According to DFT (LDA), a (010)-oriented surface of monoclinic CaZnAs in C2/m (slab thickness = 10.5 Å) has a valence band maximum below the vacuum level of 3.68 eV.

At the DFT-r2SCAN level, Sr2Au3Ag in Fmmm shows a N(E) within ~0.4 eV of EF of 0.340 states/eV per atom.

At the DFT (LDA) level, Zr2C in P-3m1 shows a N(E) within ~0.4 eV of EF of 0.857 states/eV per atom.

According to DFT-r2SCAN, orthorhombic RhPd₂Pt₆ in Immm has a ρ_calc of 18.26 g/cm³, a mean nearest-neighbour (NN) spacing of 2.749 Å, a cell parameter a of 3.927 Å, a unit-cell parameter b of 8.284 Å, a c lattice constant of 8.310 Å and a mean nearest-neighbour (NN) distance of platinum for a coordination number of 12 of 2.770 Å.

At the SOGGA level, the neutral point defect Zn_Al in tetragonal Zn₃Al in P4/mmm (Al-rich environment, 32 atoms per supercell) (remark: doubtful) shows a ΔEf of -0.11 eV.

At the DD-r2SCANH level, the neutral point defect Ge_Cl (site 2 of 2) in rhombohedral Li₂PbGeCl₆ in R3 (calculated in a cell of 40 atoms) shows a theoretical gap between the highest occupied and lowest unoccupied levels of 2.977 eV, a total magnetization of the cell of 1 μ_B and a max. atomic spin moment ms of 0.321 μ_B.

According to DFT (LDA), tetragonal Zr₄AuAs in P4/mcc (remark: doubtful: it includes the strain energy of another functional's geometry) has an enthalpy of formation of -0.66 eV per atom.

At the HSEsol level, Cd substituting for Sc (next to 12 Co, 1 Sc and 3 Zr) in Sc3ZrCo8 in R3m (1 in 9) shows a N(E) within ~0.4 eV of EF of 0.421 states/eV per atom, a spin polarization ratio near the Fermi energy of 4.31 %, a total magnetization of the cell of 34.01 μ_B and a max. atomic spin moment ms of 1.879 μ_B.

At the vdW-DF2 level, Mg substituting for Zn (site 2 of 2) in CdZn2S3 in P63mc (1 in 16) (remark: doubtful: it includes the strain energy of another functional's geometry) shows a ΔE_sub of -1.73 eV.

According to PET-OMat-S (machine-learned potential), orthorhombic Nb₂Cr₆Sn in Immm has a modulus of rigidity (Hill average) of 71.73 GPa, a Hill-averaged Young's modulus of 189.8 GPa, a maximum zone-centre phonon frequency ω_max of the modelled cell of 317.9 cm-1, an energy relative to the composition-weighted average of Nb₈Sn and Cr₈Sn in their I4/mmm forms of 17.15 meV per atom, a ν (Hill average) of 0.323 and a longitudinal sound velocity vl (polycrystalline) of 5.829 km s⁻¹.

According to TASK, the point defect Au_Si in wurtzite SiC (6.25% Au doping) has a total magnetization of the cell of 3 μ_B and a max. atomic spin moment ms of 0.569 μ_B.

At the DFT-r2SCAN level, trigonal RuAgF₆ in P3̄1c shows a modulus of rigidity (Hill average) of 6.59 GPa, a Hill-averaged Young's modulus of 17.46 GPa, a C11 of 23.39 GPa and a C12 of 10.88 GPa.

According to DFT-PBEsol, Ta substituting for Ge in A15 Mo3Ge in Pm-3n (1 in 8) has a N(E) within ~0.4 eV of EF of 0.552 states/eV per atom.

At the DFT-HSE06 level, the point defect Hf_Zr (site 1 of 4) in orthorhombic ordered Zr₀.₆₂₅Ti₀.₃₇₅N in Cmm2 (1/10 substitution) shows a ΔE_sub of 0.01 eV.

At the DFT-r2SCAN level, La3Sc3As2S in Cm (remark: doubtful: the cell and its end members may not have kept one structure) shows an energy relative to the composition-weighted average of Sc₆As₂S and La₆As₂S in their C2/m forms of 25.50 meV per atom.

According to r2SCAN+D3(BJ), Si substituting for Ge in K3H2GeNO3 in P-1 (1 in 4) (remark: doubtful: it includes the strain energy of another functional's geometry) has a ΔE_sub of -3.44 eV.

At the PET-MAD-S 1.6 (machine-learned potential) level, monoclinic ordered Cd₀.₇₅Zn₀.₂₅S₀.₇₅Te₀.₂₅ in Cm shows a mean atomic volume of 26.1 Å3/atom.

At the MACE-MPA-0 (machine-learned potential) level, monoclinic ordered Mg₀.₅Cd₀.₁₂₅Hg₀.₁₂₅Zn₀.₂₅Se in Pm shows an enthalpy of formation of -0.90 eV per atom.

According to LC-ωPBE, the neutral point defect V_Cl in trigonal CsLiTeCl₆ in P312 (calculated in a cell of 27 atoms) (remark: doubtful) has a theoretical largest spacing between adjacent energy levels near the Fermi level of 6.924 eV.

According to BEEF-vdW, Sc4SbTe3 in Cmmm has a N(E) within ~0.4 eV of EF of 0.732 states/eV per atom.

According to r2SCAN+D3(BJ), a neutral O vacancy (3-fold site) in SrAlVO5 in C2/c (32-atom cell) has a total magnetization of the cell of 2 μ_B and a max. atomic spin moment ms of 0.766 μ_B.

According to DFT-PBEsol, tetragonal TiBi₄ in P4/mcc (remark: without LO-TO splitting) has an ω_max(Γ) of 232 cm-1.

According to DFT-PBEsol, a neutral H interstitial in Hf3VO8 in C2/m (36-atom cell, from the pure elements) has a ΔEf of -0.08 eV.

At the HSEsol level, the neutral point defect Sc_Zr in monoclinic ScZr₄ in C2/m (calculated in a cell of 30 atoms) shows a N(E) within ~0.4 eV of EF of 1.141 states/eV per atom.

At the DFT-HSE06 level, the (10-10) surface of ScAgSn in P63mc (3.9 Å film) (remark: doubtful: it includes the strain energy of another functional's geometry) shows a surface energy γ of 1.20 J/m^2.

At the DFT-r2SCAN level, the neutral point defect V_Zn in rhombohedral ordered Cd₀.₅Zn₀.₅In₂O₄ in R3m (pure-element reservoirs, 56-atom supercell) shows a ΔEf of 6.11 eV.

At the HISS level, cubic RhIn₂ in Fm3̄m shows a theoretical electronic band gap of 0.00 eV.

According to DFT-r2SCAN, trigonal ordered Sr₂.₅Ca₀.₅Zn₂Ga in P3m1 has an enthalpy of formation of -0.26 eV per atom.

According to DFT-PBEsol, the neutral point defect Y_Sb in monoclinic YPb₂SbO₆ in C2/m (pure-element reservoirs, 40-atom supercell) has a ΔEf of -1.27 eV.

According to DFT-r2SCAN, Fe substituting for Ti in Ti3Al in P63/mmc (1 in 18) has a cell parameter a of 5.733 Å, a c lattice constant of 4.609 Å, an average distance from the dopant site to its 12 nearest neighbors of 2.824 Å and a relative change in volume per atom of -1.193 %.

At the DFT-r2SCAN level, Co substituting for Te (site 2 of 5) in Ga7Te10 in R32 (1 in 20) shows a theoretical largest spacing between adjacent energy levels near the Fermi level of 0.614 eV and a theoretical gap between the highest occupied and lowest unoccupied levels of 0.614 eV.

At the DFT-r2SCAN level, the point defect Ni_Ir (next to 10 Ir and 2 Mn) in tetragonal MnIr₈ in I4/mmm (1/24 substitution) shows a N(E) within ~0.4 eV of EF of 0.872 states/eV per atom, a spin polarization ratio near the Fermi energy of 6.28 % and a max. atomic spin moment ms of 3.422 μ_B.